1. LiBa2CuP2 (space group P-6m2): DFT-HSE06 lattice constant a 4.355 Å, lattice constant c 8.896 Å, density 4.626 g/cm³, mean distance to the nearest neighbour 2.795 Å, shortest distance between two atoms 2.514 Å
2. BaSn2O3 (space group Pnna): DFT-r2SCAN lattice constant a 11.06 Å, lattice constant b 8.105 Å, lattice constant c 5.609 Å
3. LaAuAsH (space group P3m1), Ge_As, 1 of 8 replaced: DFT-r2SCAN lattice constant a 4.384 Å, lattice constant c 4.500 Å, mean distance from the doped site to its 3 nearest neighbours 2.533 Å, change in volume per atom -0.602 %
4. Si2GeSn (space group Ama2): DFT-r2SCAN lattice constant a 4.049 Å, lattice constant b 11.61 Å, lattice constant c 8.224 Å, density 4.251 g/cm³, mean distance to the nearest neighbour 2.458 Å, mean distance from Ge to its 4 nearest neighbours 2.491 Å
5. ScInAl2N4 (space group P3m1), C_N (site 1 of 8), 1 of 32 replaced: DFT-r2SCAN lattice constant a 3.306 Å, lattice constant c 21.46 Å, mean distance from the doped site to its 4 nearest neighbours 2.069 Å, change in volume per atom 0.291 %
6. CaMg5La2 (space group I4/mmm): DFT-r2SCAN lattice constant a 5.136 Å, lattice constant c 17.50 Å, density 3.162 g/cm³, mean distance to the nearest neighbour 3.285 Å, shortest distance between two atoms 3.254 Å
7. Zn4S3Te (space group P-4m2): DFT-r2SCAN lattice constant a 3.957 Å, lattice constant c 11.05 Å
8. ZrAgZnSn (space group Pmmm), Cd_Sn, 1 of 8 replaced: DFT-r2SCAN lattice constant a 4.105 Å, lattice constant b 4.239 Å, lattice constant c 4.382 Å, mean distance from the doped site to its 12 nearest neighbours 2.969 Å, change in volume per atom -0.052 %